Simulation summary

We ran hybrid DFT (HSE06) on monoclinic Zr2Sn6S11BrTe4 [Cm] and found that its DOS near EF (about ±0.4 eV) is 0.192 states/eV per atom. We ran DFT (PBEsol) on Be substituting for Pd in L12 FePd3 [Pm-3m] (1 in 24) and found that its DOS near EF (about ±0.4 eV) is 0.998 states/eV per atom, its spin polarization ratio near the Fermi energy is -54.91 %, its total magnetization of the cell is 32.84 μ_B and its largest single-site spin moment (m_max) is 3.301 μ_B. We ran DFT (PBEsol) on tetragonal CoNiCu [P4mm] and found that its DOS near EF (about ±0.4 eV) is 1.167 states/eV per atom, its spin polarization ratio near the Fermi energy is -60.33 % and its largest single-site spin moment (m_max) is 1.685 μ_B. When the neutral V_Sn defect in tetragonal CdSnS2 [P4/mmm] (32-atom cell) is calculated with BEEF-vdW, the DOS near EF (about ±0.4 eV) is 0.211 states/eV per atom. When the neutral Ga_Ti defect in hexagonal TiGa6 [P63/mmc] (28-atom cell) is calculated with DFT (r2SCAN), the DOS near EF (about ±0.4 eV) is 0.341 states/eV per atom. When Ni2InTe [Pbcm] is calculated with DFT (r2SCAN), the DOS near EF (about ±0.4 eV) is 0.577 states/eV per atom. When the neutral Mg_Au defect in orthorhombic Mg2Au [Pnma] (24-atom cell) is calculated with hybrid DFT (HSE06), the DOS near EF (about ±0.4 eV) is 0.298 states/eV per atom. We ran DFT (r2SCAN) on a neutral Sc vacancy (site 2 of 3) in Sc5Pd4Au [P4/mmm] (40-atom cell) and found that its DOS near EF (about ±0.4 eV) is 0.649 states/eV per atom. We ran hybrid DFT (HSE06) on the In_Ru defect (site 1 of 2) in 9R-BaRuO3 [R-3m] (1 in 6) and found that its DOS near EF (about ±0.4 eV) is 0.321 states/eV per atom. We ran DFT (PBEsol) on the Na_Ta defect (3-fold site) in Ta4AlC3 MAX phase (3.12% Na) and found that its DOS near EF (about ±0.4 eV) is 0.257 states/eV per atom. When tetragonal V2CrCo [P4/mmm] is calculated with DFT-LDA, the DOS near EF (about ±0.4 eV) is 1.197 states/eV per atom and the largest single-site spin moment (m_max) is 0.000 μ_B. We ran DFT (PBEsol) on the Cd_Ga defect in trigonal Sc3NiGa2Al3 [P31m] (1 in 6) and found that its DOS near EF (about ±0.4 eV) is 0.376 states/eV per atom. When the neutral Ta_i defect in trigonal TaNb4VC3 [P3m1] (36-atom cell) is calculated with optB88-vdW, the DOS near EF (about ±0.4 eV) is 0.562 states/eV per atom. We ran r²SCAN+SOC on monoclinic CaMgCu [P21/c] and found that its DOS near EF (about ±0.4 eV) is 0.533 states/eV per atom. We ran hybrid DFT (HSE06) on a neutral Nb-on-Ta antisite in TaNbW6 [Cmmm] (32-atom cell) and found that its DOS near EF (about ±0.4 eV) is 0.336 states/eV per atom. When S substituting for Te (site 3 of 3) in HfZr2Se3Te3 [P3m1] (1 in 12) is calculated with HSE06+D3(BJ), the DOS near EF (about ±0.4 eV) is 0.152 states/eV per atom.